- K4ZnMnV4O14 (space group P4_2/m, no. 84): r²SCAN+U formation enthalpy -2.36 eV atom⁻¹
- LaNb7O19 (space group P1): DFT-HSE06 formation enthalpy -2.85 eV atom⁻¹
- SrBi2O4 (space group C2/m, no. 12): DFT-r2SCAN formation enthalpy -1.85 eV atom⁻¹
- TmCuZnS3 (space group R3m, no. 160): r²SCAN+rVV10 formation enthalpy -1.40 eV atom⁻¹
- Sc2PbB (space group P6_3/mmc, no. 194): DFT-PBEsol formation enthalpy -0.30 eV atom⁻¹
- ZnGa3As4 (space group I-42m): DFT-r2SCAN formation enthalpy -0.34 eV atom⁻¹
- Fe2Co (space group P-3m1, no. 164): DFT-r2SCAN formation enthalpy -0.12 eV atom⁻¹
- As2Se2S (space group R-3m, no. 166): r²SCAN+rVV10 formation enthalpy -0.11 eV atom⁻¹
- Sc3WMo2C6 (space group Cm, no. 8): DFT-r2SCAN formation enthalpy -0.48 eV atom⁻¹
- PbTiO3 (space group R-3c, no. 167): DFT-r2SCAN formation enthalpy -2.52 eV atom⁻¹; vs lab value: PbTiO3 (macedonite, P4mm): formation enthalpy = -1198.7 kJ/mol (298.15 K)
- HfTi3O8 (space group P-4m2, no. 115): r²SCAN+U formation enthalpy -3.42 eV atom⁻¹
- LiBaMgInTe3 (space group R3m, no. 160): r²SCAN+rVV10 formation enthalpy -1.14 eV atom⁻¹
- HfGeTe (space group P4/nmm, no. 129): DFT-r2SCAN formation enthalpy -0.76 eV atom⁻¹
- LaN (space group Imm2, no. 44): r²SCANh formation enthalpy -1.55 eV atom⁻¹; vs lab value: LaN (NaCl type, Fm-3m): formation enthalpy = -72 kcal/mol
- Ga2Sn2GeO3N4 (space group P6_3/mmc, no. 194): DFT-r2SCAN formation enthalpy -0.72 eV atom⁻¹
- Zn3SnSb4 (space group I-42m, no. 121): DFT-r2SCAN formation enthalpy -0.02 eV atom⁻¹
- Sn2Sb (space group I41/amd): r²SCAN+rVV10 formation enthalpy 0.06 eV atom⁻¹
- Cu2Pd2O3 (space group I4_1/amd, no. 141): r²SCAN+U formation enthalpy -0.59 eV atom⁻¹
- BiTiWO6 (space group F-43m, no. 216): DFT-r2SCAN formation enthalpy -2.20 eV atom⁻¹
- TiNI (space group P4/nmm, no. 129): r²SCAN+rVV10 formation enthalpy -1.34 eV atom⁻¹
- Re7Ir (space group P-6m2, no. 187): DFT-r2SCAN formation enthalpy -0.11 eV atom⁻¹
- Ba2PbSbO6 (space group R-3, no. 148): DFT-r2SCAN formation enthalpy -2.17 eV atom⁻¹
- Cu2CdSiTeSe3 (space group Cm): r²SCAN+rVV10 formation enthalpy -0.38 eV atom⁻¹
- RhSi (space group Pnma, no. 62): DFT-r2SCAN formation enthalpy -0.84 eV atom⁻¹; vs lab value: RhSi (P213): formation enthalpy = -122.17 kJ/mol